TiTa2NbC4 (space group P2/m, No. 10) by DFT-PBE → shortest center-to-vertex distance in the C coordination polyhedron 2.212 Å, longest C–X distance (X = first-shell neighbor) 2.238 Å
Fe2SSe (space group P4mm, No. 99) by PBE+D2 (remark: doubtful) → atomic volume 16.6 Å3/atom
TaNbN2 (space group Imm2, No. 44) by DFT-PBE (remark: without LO-TO splitting) → top zone-centre optical mode 581 cm-1
Mg3ZnO4 (space group Cmmm, No. 65) by PBE0 → theoretical energy gap 5.69 eV
YInAlN3 (space group C2/m), on the lattice of ScInAlN3 by DFT-PBEsol → lowest zone-centre optic mode frequency (negative when imaginary) 127.3 cm-1, direction-averaged optical dielectric constant 7.833, isotropically averaged refractive index n(λ → ∞) 2.799
NiSi2 (space group Fm-3m) by DFT (LDA) → a-axis lattice constant 5.351 Å, ρ 4.980 g/cm³, mean distance to the closest neighbouring atom 2.317 Å, shortest center-to-vertex distance in the Si coordination polyhedron 2.317 Å, longest Si–X distance (X = first-shell neighbor) 2.317 Å; vs measured: a = 5.407 Å (bulk), density = 4.84 g/cm³ (C1 (CaF2 type))
HgFeAl4Se8 (space group F-43m, No. 216) by DFT-PBEsol → highest spin magnetic moment among all atomic sites 3.232 Bohr magnetons
SiPH6F, freestanding sheet by HSE06@PBE (remark: doubtful) → conduction band minimum below the vacuum level 1.98 eV